Simulation summary

| compound | symmetry | system | method | nucleus-to-nucleus film thickness excluding hydrogen atoms [Å] | d_min (non-H atoms only) [Å] |
|---|---|---|---|---|---|
| hexagonal-diamond Ge | - | (0001) face, hydrogen-terminated film, 16.5 Å thick | r²SCAN | 13.94 | 2.439 |
| lonsdaleite Si | - | (101̄0) face, hydrogen-terminated film, 9.9 Å thick | GGA-PBEsol | 7.672 | 2.340 |
| zinc-blende Si₀.₅Ge₀.₅ | F4̄3m, no. 216 | (110) face, hydrogen-terminated film, 15.9 Å thick | GGA-PBE | 13.82 | 2.410 |